First-principles data

1. monoclinic Ag3RuCl6 (P21/c): r2SCAN+rVV10 energy of formation -0.72 eV/atom
2. tetragonal Ir2Au3 (P4/nmm): DFT (PBEsol) energy of formation 0.03 eV/atom
3. rhombohedral ScZrN (R3m): r2SCAN meta-GGA energy of formation -1.39 eV/atom
4. rhombohedral TiTe2 (R-3m): r2SCAN+rVV10 energy of formation -0.82 eV/atom; vs measured: TiTe2 (P-3m1): formation enthalpy -50.9 kcal/mol
5. BaTa3Zn5 (P6mm): r2SCAN meta-GGA energy of formation -0.04 eV/atom
6. tetragonal Cu2GeO4 (P4/nmm): r2SCAN+U energy of formation -1.20 eV/atom
7. trigonal Zr2Zn2Sn (P-31m): r2SCAN meta-GGA energy of formation -0.42 eV/atom
8. tetragonal MgHg7Te8 (P-4m2): r2SCAN+rVV10 energy of formation -0.27 eV/atom
9. BaHfSe3 (Pnma): r2SCAN+rVV10 energy of formation -1.91 eV/atom
10. monoclinic ScTi9Te12 (C2/m): DFT (PBEsol) energy of formation -0.76 eV/atom
11. monoclinic Bi2CoO5 (P21/c): r2SCAN+U+rVV10 energy of formation -1.25 eV/atom
12. orthorhombic HfRu2Se6 (Pbca): r2SCAN+rVV10 energy of formation -0.65 eV/atom
13. BaB5O4 (Pmn21): DFT (PBEsol) energy of formation -1.95 eV/atom
14. monoclinic CuAl3O5 (Cm): r2SCAN meta-GGA energy of formation -2.81 eV/atom
15. rhombohedral Rh2Si3Bi (R-3m): r2SCAN meta-GGA energy of formation -0.20 eV/atom
16. Zn2Sc2O5 (Pnma): r2SCAN meta-GGA energy of formation -2.81 eV/atom